Computed values

1. ZrTiN2 (space group #59): DFT-PBEsol bulk elastic modulus 275 GPa
2. TiMoCSi (space group Pmm2): PET-MAD-S 1.6 (machine-learned potential) formation energy -0.26 eV atom⁻¹
3. rutile-type ZrO2: DFT-HSE06 (remark: without LO-TO splitting) highest-frequency Γ mode without LO–TO splitting 787 cm^-1; vs measured: ZrO2 (monoclinic, P21/c): highest zone-centre phonon 757 cm⁻¹ (highest Raman-active mode, Raman spectroscopy)
4. In4SnO8 (space group #12): r²SCAN+rVV10 (remark: doubtful) orientationally averaged effective hole mass (harmonic average) 6.220 m0
5. InGa2PSb2 (space group #156), lattice parameters set to InGa2PAs2 values: r²SCAN+D3(BJ) calculated electronic band gap 0.00 eV
6. Zn4Te3Se (space group #8): MACE-MPA-0 (machine-learned potential) Poisson's ratio from the Hill-averaged bulk and shear moduli 0.238, polycrystalline longitudinal sound velocity 2.317 km/s, transverse elastic wave velocity in the polycrystal 1.359 km/s, Debye temperature from elastic constants 140.7 K
7. CdZn3S3Te (space group #156): BEEF-vdW formation energy -0.67 eV atom⁻¹
8. MgPb4S5 (space group #71): DFT (LDA) formation energy -0.76 eV atom⁻¹